DFT results

| crystal | symmetry | case | functional | result |
|---|---|---|---|---|
| (100)-oriented GdCoSi3 surface | I4mm | 8.1 Å thick film | BEEF-vdW | net spin moment 1.36 μ_B/atom |
| ZrRh5Al4 | - | (101) thin film, ~9 Å thick, indexed on the ordered crystal's axes, outermost Al replaced by In | HSEsol | mean density of states in a window of roughly ±0.2 eV centred on EF 0.343 states/eV per atom |
| ScPd4Ga2Al | R-3m | - | HSE06 hybrid DFT | computed band gap 0.00 eV |
| La4Ni3PdZn2 | Cm | - | DFT (PBEsol) | bulk modulus K 82 GPa |